Compound & Case & Functional & Remark & Result \\
\hline
gas-phase reaction AsH2(CF3) → AsH + CHF3 & - & PBE0-D3(BJ) & - & magnitude of the transition state's imaginary frequency 452 cm-1; As-H distance in the transition state (breaking bond) 1.659 Å; As-C distance in the transition state (breaking bond) 2.489 Å; C-H distance in the transition state (forming bond) 1.286 Å \\
gas-phase reaction SiH2(CH3)2 → SiHCH3 + CH4 & - & PBE0-D3(BJ) & - & magnitude of the transition state's imaginary frequency 1220 cm-1; Si-C distance in the transition state (breaking bond) 2.235 Å; Si-H distance in the transition state (breaking bond) 1.518 Å; C-H distance in the transition state (forming bond) 1.497 Å \\
gas-phase reaction Ta(NtBu)(NEtMe)3 + SiH4 → Ta(NtBu)H(NEtMe)2 + SiH3(NEtMe) & - & PBE0-D3(BJ) & - & magnitude of the transition state's imaginary frequency 199 cm-1; Si-H distance in the transition state (breaking bond) 1.639 Å; Ta-N distance in the transition state (breaking bond) 2.230 Å; Ta-H distance in the transition state (forming bond) 2.012 Å; N-Si distance in the transition state (forming bond) 1.967 Å \\
gas-phase reaction AsCl3 + H2O → AsCl2(OH) + HCl & - & PBE0-D3(BJ) & - & magnitude of the transition state's imaginary frequency 198 cm-1; O-H distance in the transition state (breaking bond) 1.096 Å; As-Cl distance in the transition state (breaking bond) 2.723 Å; Cl-H distance in the transition state (forming bond) 1.689 Å; As-O distance in the transition state (forming bond) 1.939 Å \\
gas-phase reaction InH2(NEtMe) → InH + HNEtMe & - & PBE0-D3(BJ) & - & magnitude of the transition state's imaginary frequency 1223 cm-1; In-H distance in the transition state (breaking bond) 1.771 Å; In-N distance in the transition state (breaking bond) 2.232 Å; N-H distance in the transition state (forming bond) 1.680 Å \\
gas-phase reaction SiF3(NMe2) → SiHF3 + MeN=CH2 & - & PBE0-D3(BJ) & - & magnitude of the transition state's imaginary frequency 871 cm-1; C-H distance in the transition state (breaking bond) 1.828 Å; Si-N distance in the transition state (breaking bond) 1.813 Å; Si-H distance in the transition state (forming bond) 1.658 Å \\
gas-phase reaction Sb(OtBu)3 → Sb(OH)(OtBu)2 + Me2C=CH2 & - & PBE0-D3(BJ) & - & magnitude of the transition state's imaginary frequency 1420 cm-1; C-H distance in the transition state (breaking bond) 1.264 Å; O-C distance in the transition state (breaking bond) 2.180 Å; O-H distance in the transition state (forming bond) 1.388 Å \\
gas-phase reaction Zn(NEtMe)2 → ZnH(NEtMe) + MeN=CHMe & - & PBE0-D3(BJ) & - & magnitude of the transition state's imaginary frequency 672 cm-1; C-H distance in the transition state (breaking bond) 1.629 Å; Zn-N distance in the transition state (breaking bond) 2.030 Å; Zn-H distance in the transition state (forming bond) 1.679 Å \\
gas-phase reaction TeH(nPr) → Te + C3H8 & - & PBE0-D3(BJ) & - & magnitude of the transition state's imaginary frequency 979 cm-1; Te-H distance in the transition state (breaking bond) 1.721 Å; Te-C distance in the transition state (breaking bond) 2.437 Å; C-H distance in the transition state (forming bond) 1.428 Å \\
gas-phase reaction SiH2(NMe2)2 + H2O → SiH(NMe2)2(OH) + H2 & - & PBE0-D3(BJ) & - & magnitude of the transition state's imaginary frequency 1172 cm-1; O-H distance in the transition state (breaking bond) 1.170 Å; Si-H distance in the transition state (breaking bond) 1.748 Å; H-H distance in the transition state (forming bond) 1.075 Å; Si-O distance in the transition state (forming bond) 1.877 Å \\
gas-phase reaction SnCl4 + H2O → SnCl3(OH) + HCl & - & PBE0-D3(BJ) & - & magnitude of the transition state's imaginary frequency 540 cm-1; O-H distance in the transition state (breaking bond) 1.322 Å; Sn-Cl distance in the transition state (breaking bond) 2.852 Å; Cl-H distance in the transition state (forming bond) 1.452 Å; Sn-O distance in the transition state (forming bond) 2.022 Å \\
gas-phase reaction Ni(dmamp)2 + HF → NiF(dmamp) + Hdmamp & dmamp: 1-dimethylamino-2-methyl-2-propoxo & PBE0-D3(BJ) & a ground state's spin is unsure & magnitude of the transition state's imaginary frequency 93 cm-1; F-H distance in the transition state (breaking bond) 1.445 Å; Ni-O distance in the transition state (breaking bond) 2.163 Å; O-H distance in the transition state (forming bond) 1.023 Å; Ni-F distance in the transition state (forming bond) 2.093 Å \\
gas-phase reaction Ru(Me-amd)2(CO)2 + H2 → RuH(Me-amd)(CO)2 + HMe-amd & Me-amd: N,N'-dimethylacetamidinato & PBE0-D3(BJ) & - & magnitude of the transition state's imaginary frequency 361 cm-1; H-H distance in the transition state (breaking bond) 0.777 Å; Ru-N distance in the transition state (breaking bond) 2.788 Å; N-H distance in the transition state (forming bond) 1.997 Å; Ru-H distance in the transition state (forming bond) 2.315 Å \\
gas-phase reaction CrO2Et2 → CrO2HEt + C2H4 & - & ωB97M-V & - & magnitude of the transition state's imaginary frequency 82 cm-1; C-H distance in the transition state (breaking bond) 2.182 Å; Cr-C distance in the transition state (breaking bond) 2.688 Å; Cr-H distance in the transition state (forming bond) 1.553 Å \\
gas-phase reaction Sn(tBu)(NMe2)3 → SnH(NMe2)3 + Me2C=CH2 & - & PBE0-D3(BJ) & - & magnitude of the transition state's imaginary frequency 893 cm-1; C-H distance in the transition state (breaking bond) 1.774 Å; Sn-C distance in the transition state (breaking bond) 2.422 Å; Sn-H distance in the transition state (forming bond) 1.903 Å \\
the gas-phase reaction NbH5 + NH3 → NbH4(NH2) + H2 & - & ωB97M-V & - & magnitude of the transition state's imaginary frequency 1369 cm-1; N-H distance in the transition state (breaking bond) 1.316 Å; Nb-H distance in the transition state (breaking bond) 1.834 Å; H-H distance in the transition state (forming bond) 1.072 Å; Nb-N distance in the transition state (forming bond) 2.130 Å \\
gas-phase reaction AlH2(OiPr) → AlH2(OH) + propene & - & PBE0-D3(BJ) & - & magnitude of the transition state's imaginary frequency 1812 cm-1; C-H distance in the transition state (breaking bond) 1.326 Å; O-C distance in the transition state (breaking bond) 1.994 Å; O-H distance in the transition state (forming bond) 1.319 Å \\
gas-phase reaction SiF3(OEt) → SiHF3 + MeCHO & - & PBE0-D3(BJ) & - & magnitude of the transition state's imaginary frequency 505 cm-1; C-H distance in the transition state (breaking bond) 1.664 Å; Si-O distance in the transition state (breaking bond) 1.923 Å; Si-H distance in the transition state (forming bond) 1.567 Å \\
gas-phase reaction PdCp(allyl) + H2O → Pd(allyl)(OH) + CpH & - & PBE0-D3(BJ) & - & magnitude of the transition state's imaginary frequency 802 cm-1; O-H distance in the transition state (breaking bond) 1.380 Å; Pd-C distance in the transition state (breaking bond) 3.089 Å; C-H distance in the transition state (forming bond) 1.265 Å; Pd-O distance in the transition state (forming bond) 2.051 Å \\
gas-phase reaction W(NtBu)2(NMe2)2 + HF → W(NtBu)2F(NMe2) + HNMe2 & - & PBE0-D3(BJ) & - & magnitude of the transition state's imaginary frequency 328 cm-1; F-H distance in the transition state (breaking bond) 1.134 Å; W-N distance in the transition state (breaking bond) 2.105 Å; N-H distance in the transition state (forming bond) 1.271 Å; W-F distance in the transition state (forming bond) 2.652 Å \\
gas-phase reaction Ga(NiPr2)3 → Ga(NHiPr)(NiPr2)2 + propene & - & PBE0-D3(BJ) & - & magnitude of the transition state's imaginary frequency 927 cm-1; C-H distance in the transition state (breaking bond) 1.677 Å; N-C distance in the transition state (breaking bond) 1.594 Å; N-H distance in the transition state (forming bond) 1.138 Å \\
gas-phase reaction Sn(iPr)Cl3 → SnHCl3 + propene & - & PBE0-D3(BJ) & - & magnitude of the transition state's imaginary frequency 948 cm-1; C-H distance in the transition state (breaking bond) 1.776 Å; Sn-C distance in the transition state (breaking bond) 2.281 Å; Sn-H distance in the transition state (forming bond) 1.851 Å \\
gas-phase reaction Ir(Me-amd)(chd) + H2 → IrH(chd) + HMe-amd & Me-amd: N,N'-dimethylacetamidinato, chd: 1,3-cyclohexadiene & PBE0-D3(BJ) & - & magnitude of the transition state's imaginary frequency 1137 cm-1; H-H distance in the transition state (breaking bond) 1.087 Å; Ir-N distance in the transition state (breaking bond) 2.290 Å; N-H distance in the transition state (forming bond) 1.334 Å; Ir-H distance in the transition state (forming bond) 1.733 Å \\
gas-phase reaction Al(nPr)Cl2 → AlHCl2 + propene & - & PBE0-D3(BJ) & - & magnitude of the transition state's imaginary frequency 661 cm-1; C-H distance in the transition state (breaking bond) 1.736 Å; Al-C distance in the transition state (breaking bond) 2.065 Å; Al-H distance in the transition state (forming bond) 1.654 Å \\
the gas-phase reaction Ge(OiPr)4 + NH3 → Ge(NH2)(OiPr)3 + iPrOH & - & PBE0-D3(BJ) & - & magnitude of the transition state's imaginary frequency 1093 cm-1; N-H distance in the transition state (breaking bond) 1.234 Å; Ge-O distance in the transition state (breaking bond) 2.080 Å; O-H distance in the transition state (forming bond) 1.249 Å; Ge-N distance in the transition state (forming bond) 1.948 Å \\
gas-phase reaction BCl2(NiPr2) → BHCl2 + iPrN=CMe2 & - & PBE0-D3(BJ) & - & magnitude of the transition state's imaginary frequency 349 cm-1; C-H distance in the transition state (breaking bond) 1.837 Å; B-N distance in the transition state (breaking bond) 1.579 Å; B-H distance in the transition state (forming bond) 1.246 Å \\
the gas-phase reaction SnMe3(NiPr2) → SnHMe3 + iPrN=CMe2 & - & PBE0-D3(BJ) & - & magnitude of the transition state's imaginary frequency 854 cm-1; C-H distance in the transition state (breaking bond) 1.586 Å; Sn-N distance in the transition state (breaking bond) 2.428 Å; Sn-H distance in the transition state (forming bond) 1.932 Å \\
the gas-phase reaction HfCl3(OEt) → HfHCl3 + MeCHO & - & PBE0-D3(BJ) & - & magnitude of the transition state's imaginary frequency 102 cm-1; C-H distance in the transition state (breaking bond) 2.306 Å; Hf-O distance in the transition state (breaking bond) 2.233 Å; Hf-H distance in the transition state (forming bond) 1.857 Å \\
gas-phase reaction AsH2(vinyl) → AsH3 + C2H2 & - & PBE0-D3(BJ) & - & magnitude of the transition state's imaginary frequency 877 cm-1; C-H distance in the transition state (breaking bond) 2.052 Å; As-C distance in the transition state (breaking bond) 1.903 Å; As-H distance in the transition state (forming bond) 1.550 Å \\
gas-phase reaction BMe2(OiPr) → BMe2(OH) + propene & - & PBE0-D3(BJ) & - & magnitude of the transition state's imaginary frequency 1442 cm-1; C-H distance in the transition state (breaking bond) 1.290 Å; O-C distance in the transition state (breaking bond) 2.095 Å; O-H distance in the transition state (forming bond) 1.365 Å \\
gas-phase reaction ZrI4 + NH3 → ZrI3(NH2) + HI & - & PBE0-D3(BJ) & - & magnitude of the transition state's imaginary frequency 418 cm-1; N-H distance in the transition state (breaking bond) 1.516 Å; Zr-I distance in the transition state (breaking bond) 3.950 Å; I-H distance in the transition state (forming bond) 1.765 Å; Zr-N distance in the transition state (forming bond) 2.066 Å \\
the gas-phase reaction ZrF4 + H2S → ZrF3(SH) + HF & - & PBE0-D3(BJ) & - & magnitude of the transition state's imaginary frequency 439 cm-1; S-H distance in the transition state (breaking bond) 1.651 Å; Zr-F distance in the transition state (breaking bond) 2.187 Å; F-H distance in the transition state (forming bond) 1.137 Å; Zr-S distance in the transition state (forming bond) 2.669 Å \\